First-principles data

Crystal & Case & Functional & Remark & Result \\
\hline
solid Pt(C8H8F6NO2)2 (C8H8F6NO2 has SMILES COCCN=C(C=C([O-])C(F)(F)F)C(F)(F)F) & molecular crystal (hypothetical), prototype: Pd analogue, space group: P-1, f.u. per primitive cell: 2, disorder: approximated by an ordered model & r2SCAN+rVV10//rev-vdW-DF2 & the same calculation in rev-vdW-DF2 missed its lab check on differences between like compounds & E_sub (no ZPE or thermal corrections) 168.9 kJ/mol; sublimation enthalpy at 298 K, estimated as the static lattice energy magnitude minus 2RT 163.9 kJ/mol \\
Au_4 cluster on α-cristobalite SiO2(101) functionalized with F at 4.9 per nm² & lowest-energy isomer identified, without surface reaction & r2SCAN+rVV10 & this method missed its lab check & energy per atom to break the cluster up completely into isolated adatoms on the surface 1.57 eV; E_(N−1) + E_1 − E_N (adsorbed clusters and isolated adatom) 2.52 eV; formation energy per atom with respect to bulk metal 1.90 eV; E_b/n relative to isolated gas-phase atoms (positive = bound) 1.92 eV; E_frag (2 + 2 atoms, fragments adsorbed) 1.33 eV \\